DFT results

Ti4C3 (titanium carbide) [#12] / r²SCAN / worst-axis ρ_0λ 23.5 ×10⁻¹⁶ Ω m²
YNiP [P-6m2] / r²SCAN / worst-axis ρ_0λ 15.9 ×10⁻¹⁶ Ω m²
Cu2PdGa intermetallic [#123] / r²SCAN / worst-axis ρ_0λ 8.35 ×10⁻¹⁶ Ω m²
La2Ni4P3 [I-4m2] / r²SCAN / worst-axis ρ_0λ 101 ×10⁻¹⁶ Ω m²
TaV2Mo6 intermetallic [#2] / r²SCAN / worst-axis ρ_0λ 9.74 ×10⁻¹⁶ Ω m²
SrRh2Al8 intermetallic [#55] / r²SCAN / worst-axis ρ_0λ 140 ×10⁻¹⁶ Ω m²
MnNi3Ge2 (manganese nickel germanide) [#194] / r²SCAN / worst-axis ρ_0λ 20.4 ×10⁻¹⁶ Ω m²
Mg8Rh [I4/mmm] / r²SCAN / worst-axis ρ_0λ 16.1 ×10⁻¹⁶ Ω m²
CaIr2ZnSi (calcium iridium zinc silicide) [#129] / r²SCAN / worst-axis ρ_0λ 27.2 ×10⁻¹⁶ Ω m²
Ta2Ni2Ru [P4/mbm] / r²SCAN / worst-axis ρ_0λ 18.4 ×10⁻¹⁶ Ω m²
Y3Rh4 intermetallic [#148] / r²SCAN / worst-axis ρ_0λ 23.0 ×10⁻¹⁶ Ω m²
Ti4NiSi [P4/mcc] / r²SCAN / worst-axis ρ_0λ 25.7 ×10⁻¹⁶ Ω m²
CGaTeY4 [#63] / r²SCAN / worst-axis ρ_0λ 39.3 ×10⁻¹⁶ Ω m²
YSc4 intermetallic [#139] / r²SCAN / worst-axis ρ_0λ 64.2 ×10⁻¹⁶ Ω m² / degree of transport spin polarisation -2 %
Mn4Co3Ni [P4/mmm] / r²SCAN / worst-axis ρ_0λ 14.5 ×10⁻¹⁶ Ω m² / degree of transport spin polarisation 85 %
Bi2Cu2O4S2Sc [#139] / r2SCAN+rVV10 / worst-axis ρ_0λ 430 ×10⁻¹⁶ Ω m²